Calculated properties

DFT (LDA) gives Sn substituting for Ga (next to 3 N) in GaAlNAs (Cm) (1 in 9) a density of states within about 0.4 eV of the Fermi energy of 0.123 states/eV per atom.
DFT-HSE06 predicts that V substituting for Hf in Hf4GeSi (P4/mcc) (1 in 16) has a density of states within about 0.4 eV of the Fermi energy of 0.307 states/eV per atom.
TM predicts that an As-for-Pd substitution (AsPd) (4-fold site) in Pd₂Si (P31m, trigonal) (1 out of 18) (remark: doubtful: it relaxed to a cell whose proportions differ from the given one's by over 8%) has a density of states within about 0.4 eV of the Fermi energy of 0.222 states/eV per atom.
EV93 predicts that Au4In4Bi3Sb (Cm) has a density of states within about 0.4 eV of the Fermi energy of 0.409 states/eV per atom.
WC gives the neutral Hf vacancy (VHf) in Hf₂Fe₃Sn (P6₃/mmc, hexagonal) (supercell of 36 atoms) a density of states within about 0.4 eV of the Fermi energy of 0.730 states/eV per atom, a DOS spin polarization near EF of -12.76 % and a max. atomic spin moment ms of 1.768 Bohr magnetons.
DFT (LDA) predicts that ZrTiSe₄ (P2/m, monoclinic) has a density of states within about 0.4 eV of the Fermi energy of 0.292 states/eV per atom.
DFT-HSE06 gives a neutral Pd vacancy (12-fold site) in ScPd5Si (P4/mmm) (28-atom cell) a density of states within about 0.4 eV of the Fermi energy of 0.166 states/eV per atom.
DFT (LDA) predicts that Ag₅Al₂ (P1̄, triclinic) has a density of states within about 0.4 eV of the Fermi energy of 0.281 states/eV per atom.
r2SCAN-L gives Sn₆GaGe₈C₃ (P1, triclinic) (two widely spaced dopants) a density of states within about 0.4 eV of the Fermi energy of 0.118 states/eV per atom.
DFT-HSE06 gives a neutral Ar interstitial defect (Arᵢ) in Mg₂Pt₆B (P4/mmm, tetragonal) (supercell of 36 atoms) a density of states within about 0.4 eV of the Fermi energy of 0.366 states/eV per atom.
rev-vdW-DF2 predicts that Ag₃Zn₃In (P6₃/m, hexagonal) has a density of states within about 0.4 eV of the Fermi energy of 0.240 states/eV per atom.
AM05 gives a Ba-for-La substitution (BaLa) in Rb₂LaOsO₆ (Fm3̄m, cubic) (1 out of 4) a density of states within about 0.4 eV of the Fermi energy of 0.384 states/eV per atom.
DFT-r2SCAN gives neutral Hf on the Fe site (HfFe) in Hf₂FeCu (Fm3̄m, cubic) (supercell of 32 atoms) a density of states within about 0.4 eV of the Fermi energy of 0.711 states/eV per atom, a total spin moment per cell of 0.058 Bohr magnetons and a max. atomic spin moment ms of 1.503 Bohr magnetons.
MS-PBEl gives neutral Ti on the Co site (TiCo) in Ti₂Co (I4/mcm, tetragonal) (supercell of 24 atoms) a density of states within about 0.4 eV of the Fermi energy of 1.274 states/eV per atom.
DFT-PBEsol gives Ti substituting for W (next to 6 V and 2 W) in V3W5 (Im-3m) (1 in 20) a density of states within about 0.4 eV of the Fermi energy of 0.759 states/eV per atom.
DFT-HSE06 predicts that Sn substituting for Mg (13-fold site) in Mg2Ga (P-62m) (1 in 18) (remark: doubtful) has a density of states within about 0.4 eV of the Fermi energy of 0.279 states/eV per atom.
r2SCAN+SOC predicts that Mo substituting for Hf (next to 6 N) in Hf2Nb2CN3 (P4/mmm) (1 in 8) has a density of states within about 0.4 eV of the Fermi energy of 0.338 states/eV per atom.
WC gives a neutral H interstitial defect (Hᵢ) in PdAl₆Ge₂ (P31m, trigonal) (supercell of 27 atoms) a density of states within about 0.4 eV of the Fermi energy of 0.295 states/eV per atom.
DFT-PBEsol predicts that a Hf-for-W substitution (HfW) (site 2 of 7) in W₁₃Cr₃ (Amm2, orthorhombic) (1 out of 26) has a density of states within about 0.4 eV of the Fermi energy of 0.554 states/eV per atom.
mBEEF gives a neutral Ag vacancy in Sc2AgAl2 (P4/mbm) (30-atom cell) a density of states within about 0.4 eV of the Fermi energy of 0.653 states/eV per atom.
DFT-PBEsol predicts that Pt substituting for Ni (next to 4 Cu and 8 Ni) in Co3Ni4Cu (P4mm) (12.5% Pt) has a density of states within about 0.4 eV of the Fermi energy of 1.197 states/eV per atom, a DOS spin polarization near EF of -56.71 %, a total spin moment per cell of 13.95 Bohr magnetons and a max. atomic spin moment ms of 1.714 Bohr magnetons.
OFR2 predicts that Y6SbP2S3 (P-1) has a density of states within about 0.4 eV of the Fermi energy of 0.324 states/eV per atom.
DFT-HSE06 predicts that a neutral Th-on-Pd antisite in Th2Pd2In (P4/mbm) (30-atom cell) has a density of states within about 0.4 eV of the Fermi energy of 0.566 states/eV per atom.
BEEF-vdW gives a neutral B interstitial in MgPd2Cu (P4/mmm) (32-atom cell) a density of states within about 0.4 eV of the Fermi energy of 0.260 states/eV per atom.